Simulation summary

Within DFT (r2SCAN), CoO$_2$ (Pbcn, orthorhombic) is found to have a max. atomic moment of 0.45 μ_B, a μ_0M_s of 0.46 T, an absolute DOS spin polarization at E$_F$ of 100 % and a ferromagnetic stabilization energy relative to the lowest competing magnetic order of 45 meV per magnetic atom.

Sb$_2$TeS$_2$ (Pnma, orthorhombic) was studied in r²SCAN+D4, where its B$_0$ equals 17 GPa.

Within DFT (r2SCAN), Tb$_8$P$_2$Se$_7$ (P$\bar{3}$1m, trigonal) is found to have a spectral width of the transparent region above the lowest plasmon frequency of 0.69 eV, a width of the photon-energy interval showing hyperbolic behaviour of 0.11 eV, a C* of 24, a lightness in CIE L*a*b* colour space of 40, a CIELAB a* of -3 and a colour coordinate b* of -23.

braggite PdPt$_3$S$_4$ was studied in DFT (r2SCAN), where its mass per unit volume equals 9.92 g/cm³, its decomposition energy (negative if stable) equals 23 meV per atom and its cohesive energy equals 4.62 eV per atom.

MgGa$_3$ (Pm$\bar{3}$m, cubic) was studied in DFT (r2SCAN), where its RMS Fermi velocity v$_F$,rms equals 13.97 10⁵ m/s, its ω$_p$,a equals 9.71 eV, its b-axis plasma energy ħω_p equals 9.71 eV and its c-axis plasma frequency equals 9.71 eV.

Within DFT (r2SCAN), ScIrSi (Pnma) is found to have a magnetic moment per atom of 0.00 μB per atom.

La$_4$Ge$_3$ (I$\bar{4}$3d, cubic) was studied in DFT (r2SCAN), where its V/N equals 29.6 Å3/atom.

CuPN$_2$ (R$\bar{3}$m, rhombohedral) was studied in DFT (r2SCAN), where its magnetic moment per atom equals 0.00 μB per atom.